DFT results

| formula | symmetry | case | theory | result |
|---|---|---|---|---|
| GeSi2N4 | Pm | - | LDA | reciprocal of the direction-averaged inverse hole effective mass 1.181 mₑ |
| TaW2MoS8 | Pmm2 | -3% uniaxial strain along [100] | rev-vdW-DF2 | calculated band gap Eg 0.00 eV |